Computed values

At the DD-RSH-CAM level, interstitial Au in Ge4Se3S (P-1) (an ordered alloy) shows a shortest Au–Ge bond length, q = +1 of 2.39 Å.